{"formula": "La2Pd3Au4", "sg": "Fmmm", "case": "-3% biaxial strain in the (100) plane, other dimensions held", "xc": "GGA-PBEsol", "density of electronic states g(E) within roughly 0.2 eV on either side of the Fermi level [states/eV per atom]": 0.380, "E_strain [meV atom⁻¹]": 37.63, "mean in-plane normal stress in the tension-positive convention [GPa]": -11.29}
{"formula": "C5H4N2O3S2", "sg": "P-1", "case": "at 2 GPa", "xc": "HISS", "average electron effective mass [m_0]": 2.07}
{"formula": "Ba2ScAuO6", "sg": "Fm-3m", "xc": "GGA-PBEsol", "remark": "doubtful", "average electron effective mass [m_0]": 0.49}
{"formula": "ZnHfO3", "sg": "R-3", "xc": "HLE17", "hole conductivity effective mass (directional harmonic mean) [m_0]": 1.778}